We ran r²SCAN on TaMnSi2 (space group P21, #4) (remark: the magnetic order is undecided) and found that its maximum atomic magnetic moment μ_max is 2.95 Bohr magnetons, its saturation magnetization is 0.00 T, its absolute spin polarisation at the Fermi level is 0.00 % and its energy of the lowest non-ferromagnetic order relative to the ferromagnetic state is -1 meV per magnetic atom.

When Ge2Se5 (space group I4/mcm, #140) is calculated with r2SCAN+rVV10, the magnetization M is 0.00 μB per atom.

We ran r2SCAN+rVV10 on AlVSeS3 (space group C2/m, #12) (remark: the magnetic order is undecided) and found that its magnetization M is 0.23 μB per atom.

We ran r2SCAN+rVV10 on Mg2WSe5 (space group P1) and found that its E_f is -0.92 eV per atom.

When Pd6Tl2H (space group P4/mmm, #123) is calculated with r²SCAN, the magnetization M is 0.00 μB per atom.

We ran r²SCAN on LiAgF4 (space group Pbcm, #57) and found that its E_f is -1.89 eV per atom.

When Zr2GeO6 (space group P2/c, #13) is calculated with r²SCAN, the mass density is 6.00 g/cm^3, the formation energy with respect to competing phases is 40 meV per atom and the cohesive energy per atom is 6.66 eV per atom.

We ran r2SCAN+U on Ti2WO6 (space group P-421m, #113) and found that its magnetization M is 0.00 μB per atom.

We ran r2SCAN+rVV10 on NiAs2S4 (space group Pnma, #62) and found that its calculated band gap is 0.74 eV.

When the (100) Pt12(BF4)(PO4)(SO4)10 surface (space group P2, #3) is calculated with r²SCAN (remark: may be polar), the surface formation energy is 0.61 J m-2.

When La2ZnO4 (space group P21/m, #11) is calculated with the learned potential PET-MAD, at its own relaxed structure and not DFT's, the volume V after geometry optimisation with a machine-learned force field is 14.31 Å³/atom, the formation energy ΔEf with structures relaxed and evaluated by a machine-learned interatomic potential is -3.054 eV per atom and the ΔE_MLIP vs. competing phases (all phases MLIP-relaxed) is 55 meV per atom.

When Cs2Ti2NbTe5 (space group P-6m2, #187) is calculated with r²SCAN, the mass density is 5.94 g/cm^3, the formation energy with respect to competing phases is 161 meV per atom, the cohesive energy per atom is 3.69 eV per atom and the DOS at EF is 0.20 per eV per atom.

When the (11-23) SrAuP surface (space group P63/mmc, #194) is calculated with r²SCAN, the surface formation energy is 0.81 J m-2.

We ran r²SCAN on LiCaFeN2 (space group P3m1, #156) and found that its calculated band gap is 0.91 eV.

When Mg19SiO2N10 (space group P63/mmc, #194) is calculated with r²SCAN, the E_f is -1.02 eV per atom.

We ran r²SCAN on Co3RhSi2 (space group P21/m, #11) and found that its magnetization M is 0.47 μB per atom.